DFT results

- amorphous SiO2 with 4.1 OH per nm², bis(ethylcyclopentadienyl)ruthenium adsorbed on a full inhibitor layer of bis(dimethylamino)dimethylsilane (bound by SiMe2(NMe2)2 + H* → SiC4H12N* + C2H7N; 2.1 per nm²), less one molecule per cell,, 1.45 nm² cell: transition-state theory on optB88-vdW//r2SCAN+rVV10 (remark: not checked against measurements; one patch of a glass that a learned potential made; the reference layer relaxed to a lower form; the slab has a lower form; with estimated vibrations) Arrhenius activation energy E$_a$,des for desorption of the intact molecule, T = 250 °C 1.18 eV, log10 of the first-order rate constant for molecular desorption in s⁻¹ at 150 °C 4.1, log10 of the first-order rate constant for molecular desorption in s⁻¹ at 250 °C 6.8, log10 of the first-order rate constant for molecular desorption in s⁻¹ at 350 °C 8.6
- bare W(110) surface, MoCl5 adsorbed on a full inhibitor layer of trimethoxy(phenyl)silane (bound by SiPh(OMe)3 → SiC9H13O3* + ½ H2; 1.3 per nm²), supercell area of 1.48 nm²: transition-state theory on rev-vdW-DF2//r2SCAN+rVV10 (remark: not checked against measurements; with estimated vibrations) Arrhenius activation energy E$_a$,des for desorption of the intact molecule, T = 400 °C 2.93 eV, log10 of the first-order rate constant for molecular desorption in s⁻¹ at 250 °C -9.6, log10 of the first-order rate constant for molecular desorption in s⁻¹ at 400 °C -3.3, log10 of the first-order rate constant for molecular desorption in s⁻¹ at 550 °C 0.7
- amorphous Si$_3$N$_4$ with surface densities of 4.3 NH$_2$ and 4.3 NH per nm², MoCl5 adsorbed on a full inhibitor layer of 1,2,4-triazole (bound by triazole + NH2* → C2H2N3* + NH3; 3.4 per nm²), supercell area of 1.16 nm²: transition-state theory on optB88-vdW//r2SCAN+rVV10 (remark: not checked against measurements; one patch of a glass that a learned potential made; the slab has a lower form; with estimated vibrations) Arrhenius activation energy E$_a$,des for desorption of the intact molecule, T = 400 °C 1.52 eV, log10 of the first-order rate constant for molecular desorption in s⁻¹ at 250 °C 4.4, log10 of the first-order rate constant for molecular desorption in s⁻¹ at 400 °C 7.7, log10 of the first-order rate constant for molecular desorption in s⁻¹ at 550 °C 9.7